[r2SCAN+rVV10] Ag(001) coating on PtSi(011): interfacial work of separation = 2.12 J/m^2, min(W_sep, 2γ_metal) = 2.12 J/m^2, wetting angle θ = 50 deg, interfacial separation = 1.77 Å
[r2SCAN meta-GGA] crystalline Mo3HfN4 on amorphous Al2O3 with 4.5 O/nm² between them (remark: a learned potential made the glass): vacuum work function of the separated metal slab = 5.682 eV
[r2SCAN+rVV10 with HSE06 band edges] P4/mbm Ta3B2(110) contact to Pnma YScO3(100) (remark: this method failed a lab check: a barrier's change between two metals on one substrate): n-type SBH = 2.03 eV, p-type SBH = 4.28 eV
[r2SCAN+rVV10] Au(111) coating on ScB2(10−11): interfacial work of separation = 2.61 J/m^2, min(W_sep, 2γ_metal) = 2.45 J/m^2, interfacial separation = 2.11 Å
[r2SCAN with HSE06 band edges] TaSi2 on α-Ga2O3(0001) (remark: this method failed its lab check): n-type SBH = 1.35 eV, p-type SBH = 3.27 eV
[r2SCAN+rVV10 with HSE06 band edges] R-3m Sr3V2O8(0001) on Fm-3m PbTe(111): hole barrier from the film into the substrate = -3.00 eV
[r2SCAN+rVV10] P63/mcm Hf5Si3(10-10) on Fm-3m SnTe(110): shortest interatomic distance across the interface = 2.66 Å, interface dipole = -0.57 eV
[HSE06 + SOC] AlAs0.5P0.5/Al0.125Ga0.875P on AlP(001): electron barrier from the first layer into the second layer = 0.440 eV, hole barrier from the first layer into the second layer = -0.158 eV, calculated Eg(first layer) = 1.900 eV, calculated Eg(second layer) = 2.181 eV
[r2SCAN+rVV10 with HSE06 band edges] P-3m1 SrMg2Sb2(0001) on R-3 CaSnO3(0001): hole barrier from the film into the substrate = 4.55 eV, electron barrier from the substrate into the film = 1.04 eV
[r2SCAN+rVV10 with HSE06 band edges] C2/m Gd3BiO3(100)/Amm2 BaTiO3(100) interface (remark: 4f levels left out): hole barrier from the film into the substrate = 4.16 eV, electron barrier from the substrate into the film = 1.27 eV
[r2SCAN+rVV10 with HSE06 band edges] Pnma IrSi(010) contact to I-42d ZnGeAs2(101) (remark: this method failed a lab check: a barrier's change between two metals on one substrate): n-type SBH = 0.71 eV, p-type SBH = 0.32 eV
[r2SCAN+rVV10 with HSE06 band edges] PtTe2/MoSe2 van der Waals heterostructure (remark: this method failed a lab check: barrier for holes): hole barrier from the bottom layer into the top layer = -0.990 eV